WSi [P4/nmm], (001) surface | RPBE | RPBE E_ads(CO, molecular) -0.46 eV
tetragonal ThTiO₄ [I4₁/a], ion: O, by: vacancy, directions: 3 | PBEsol (on a learned potential's structures, which DFT didn't relax again where its forces were small, with any size correction from that potential's own relaxations) (remark: here with no correction for the supercell's size) | oxygen vacancy migration energy for three-dimensional diffusion 0.95 eV
orthorhombic iron monoboride(111) slab [Cmcm] | r²SCAN | adsorption energy E_ads of F at the r2SCAN level -0.80 eV
rhombohedral GeSi [R-3m] | the study of doping limits (r2SCAN, against HSE06's band edges) | p-type doping limit relative to the valence band maximum -1.68 eV | n-type doping limit (E_CBM − E_F) -0.67 eV
monoclinic Ta₇N₉(203) slab [C2/m], slab: large | RPBE | RPBE adsorption energy of H -0.25 eV
La5Y3O12 [P1] | HSE | computed E_gap 5.4 eV
Sc2Fe3Co [R-3m], (11-23) surface | r²SCAN | surface energy 2.1 J/m2
trigonal Sc₇Zr₁₁HgB₃₄Bi [P3m1] | r²SCAN | volume per atom 11 A^3/atom
monoclinic Cs₂Lu₂Ti₃O₁₀ [C2/c] | r2SCAN+U+rVV10 | computed minimum direct band gap 2.77 eV
CaIr2Ge2 [I4/mmm] | r²SCAN | enthalpy of formation -0.7 eV/atom
MnV2O4 [Fd-3m] | r²SCAN | G 47 GPa | elastic modulus 129 GPa
rhombohedral NaSc₆Hf₇N₁₄ [R-3] | r²SCAN | net magnetization 0.0 μ_B/atom
monoclinic InVTe₂O₈ [P2₁/c] | HSE | computed minimum direct band gap 4.11 eV
hexagonal NaCaPt₆Ag₂B₂(10-12) slab [P6/mmm] | r²SCAN | surface energy 1.4 J/m2
KMnZnAs2 [I-4m2] | r²SCAN | maximum on-site magnetic moment 3.88 μ_B | J_s 0.40 T | abs(P(E_F)) 100 % | energy of the lowest non-ferromagnetic order relative to the ferromagnetic state 56 meV per magnetic atom
hexagonal Th₅Bi₃(11-22) slab [P6₃/mcm] | r2SCAN+rVV10 | WF 3.3 eV
orthorhombic Y₄Pt₉Al₂₄(100) slab [Amm2] | r²SCAN | surface energy 1.4 J/m2
monoclinic CdAl₄O₇ [C2/c], neutral vacancy on the oxygen sublattice | r²SCAN | M_tot(with vacancy) − M_tot(pristine) 0.00 μ_B
orthorhombic Nb₂PdSe₆ [Cmc2₁] | rev-vdW-DF2 | enthalpy of formation -0.7 eV/atom
Hf2TiAu2C2 [R-3m] | r²SCAN (remark: with spin-orbit coupling) | decomposition energy ΔE_d (compound minus competing phases) 77 meV per atom
Cs2WO(O2)F4 [Cc] | HSE | computed minimum direct band gap 4.98 eV | computed band gap with SOC 4.85 eV
tetragonal MgCdSn₂As₄(103) slab [I-4] | r2SCAN+rVV10 | surface energy 0.8 J/m2
monoclinic NiCrO₂ [P2₁/m] | r²SCAN | crystal density 5.50 g/cm^3 | decomposition energy ΔE_d (compound minus competing phases) 106 meV per atom | cohesive energy E_c 5.16 eV/atom
Ta5Te4 [I4/m] | GGA-PBEsol | computed E_gap 0.0 eV